Calculated properties

Calculations on ordered Mg$_{0.25}$Cd$_{0.5}$Zn$_{0.25}$Te in Cm, monoclinic ((001) biaxial strain, ε = +1%) with PBE yield a maximum first-shell Cd–neighbour separation r$_{max}$ of 2.877 Å and a (001) out-of-plane strain of -1.027 %.
With r²SCAN, we obtain for GaAlS$_3$ in Cc, monoclinic (+1.5% (001) biaxial strain, out-of-plane dimension fixed) a m$_h$* (harmonic average over directions) of 1.517 m0, an energy difference ΔE with respect to the unstrained lattice of 1.957 meV atom⁻¹ and a ⟨σ$_∥$⟩ (tension positive) of 1.060 GPa.
Calculations on ZrSi$_5$Ge$_6$ in Cm, monoclinic with PBEsol yield a V/N of 20.8 Å³/atom.
Calculations on wurtzite GaP in P6$_3$mc, hexagonal with PBEsol yield a B$_0$ of 87 GPa. In the lab, GaP (F-43m) shows a bulk modulus of 88 GPa (293 K).